DFT results

compound; space group; system; functional; average bond length from Sr to its 16 closest atoms [Å]
SrLaPd4Ge4; Pmmn; 2 + 2 superlattice; r2SCAN; 3.371